| formula | space group | system | functional | electron work function [eV] |
|---|---|---|---|---|
| V4WIr5 | P4/mmm | (110) surface, 7.7 Å film | HSE06 | 4.88 |